Crystal & Space group & System & Method & Surface energy [J/m2] \\
\hline
Ti$_{2}$NbAl$_{5}$(100) surface & I4/mmm & 7.8 Å thick & r2SCAN & 1.80 \\